Calculated properties

With HSE06-D3(BJ)//r²SCAN+rVV10, we obtain for the reaction Zr* + 4 F* + CH3OH(g) → ZrF3(OCH3)(g) + HF(g) at the added Zr atom (originally bonded to 6 F) on β-ZrF₄(100) with one ZrF₄ adunit (1.54 nm² supercell) (remark: r2SCAN+rVV10 missed its lab check on which materials etch) an overall reaction energy per atom removed of 1.96 eV.
Calculations on the reaction C2H2(g) → C2H2* (addition to dangling bonds; one C atom bonds to each site) at two neighbouring atoms of a step's edge (bare Si and bare Si) on stepped 4H-SiC(000-1) surface with bilayer steps, H-terminated except at the reaction site (2.62 nm² supercell) with ωB97M-V//r²SCAN+rVV10 (remark: not checked against measurements; a structure isn't fully relaxed; its electronic state is in doubt) yield an adsorption energy before reaction (negative if bound) of -0.17 eV and a reaction energy (from the separated reactants to the product) of -4.41 eV.
Calculations on an O atom (bonded to 1 In, 1 Ga and 1 Zn at 1.83 to 2.28 Å) in amorphous In-Ga-Zn oxide (In:Ga:Zn = 2:1:2) (defect-free, quenched sample 4) with r2SCAN (remark: such values missed their lab check; a learned potential made the glass) yield a quadrupole coupling C_Q of ¹⁷O of 4.58 MHz and a field-gradient asymmetry η of 0.11.
Calculations on the gas-phase reaction B(NEt2)3 → B(NEt2)2 + NEt2 with a collision-limit estimate on r²SCAN-D4//PBE0-D3(BJ) (remark: not checked against measurements) yield a log10 of an upper bound on the high-pressure rate constant in s⁻¹ (200 °C) of -23.2, a log10 of an upper bound on the high-pressure rate constant in s⁻¹ (300 °C) of -15.3 and a log10 of an upper bound on the high-pressure rate constant in s⁻¹ (400 °C) of -9.7.
With transition-state theory on RPBE with r²SCAN+rVV10's prefactor, we obtain for a single Ru adatom at a square-microfacet (A-type) step on the Ir(111) surface (remark: the same calculation in r2SCAN+rVV10 missed its lab check on barriers; functionals disagree on its spin; the prefactor is assumed, and may be tenfold off) a rate per path of descending the step by exchange (25 °C) of 2200 s⁻¹, a rate per path of descending the step by exchange (100 °C) of 140000 s⁻¹, a rate per path of descending the step by exchange (250 °C) of 1.7e+07 s⁻¹ and a rate per path of descending the step by exchange (400 °C) of 2.3e+08 s⁻¹.
Calculations on the reaction C4H10N* → C4H9* + HN* at a full inhibitor layer of butylamine (bound by BuNH2 → C4H10N* + ½ H2; 6.1 per nm²) on bare (110) face of tungsten (surface cell area 1.48 nm²) with transition-state theory on optB88-vdW//r²SCAN+rVV10 (remark: r2SCAN+rVV10 missed its lab check on layers' densities and losses; with estimated vibrations) yield a log10 of the rate constant of the forward reaction in s⁻¹ (250 °C) of 0.9.
Calculations on dissociation of adsorbed NHNH into 2 adsorbed NH on Ru(0001) with RPBE//rev-vdW-DF2 (remark: not checked against measurements) yield a reaction energy (each species adsorbed separately) of -2.13 eV.
Calculations on the reaction C-H* + RuO4 → C-(RuO4·H)* at a full inhibitor layer of octylphosphonic acid (bound by OctPO3H2 + OH* → PC8H18O3* + H2O; 0.7 per nm²) on methylated a-SiO₂ slab modeling SiOCH, bearing 2.8 Si-CH₃ groups and 1.4 OH groups per nm² (surface cell area 1.45 nm², p = 10 Pa) with transition-state theory on ωB97M-V//r²SCAN+rVV10 (remark: not checked against measurements; an unconfirmed saddle; one patch of a glass that a learned potential made; the slab may have a lower form; with estimated vibrations) yield a log10 of the rate constant of the reaction from the adsorbed state in s⁻¹ (250 °C) of 0.9.